When MnP-type NiSi with Co substituted on Si sites at the (110) twin boundary (solute at the most compressed Si site of the GB, 1 atom per 0.68 nm²) is calculated with DFT-r2SCAN (remark: not checked against measurements), the ΔE_seg from a substitutional site in bulk NiSi (negative = attractive) is -0.83 eV.
We ran r2SCAN+rVV10 on Cl substituting for Si at the coincidence interface of Pnma NiSi(010) with two sheets of graphene (substituting on the most open Si site, one solute atom per 1.13 nm², matched at 4:21 surface cells, rotated by 12.6°, graphene strained by 2.4% and 1%) (remark: not checked against measurements; an idealized interface, with no sites tried inside the graphene; the solute relaxes over 1 Å off that site) and found that its ΔE_seg from a substitutional site in bulk NiSi (negative = attractive) is -3.54 eV.
We ran DFT-PBEsol on S substituting for Si at the coincidence interface of Pnma NiSi(010) with Ta-terminated WC-type TaN(0001) (A = 1.42 nm² per solute, coincidence lattice of 5:19 surface meshes, azimuthal rotation 7.4°, TaN strained by 3.5% and -3%) (remark: not checked against measurements; an idealized interface, with no sites tried inside the TaN) and found that its E_seg at the most stable segregation site, relative to a substitutional site in bulk NiSi (negative if bound) is -0.77 eV.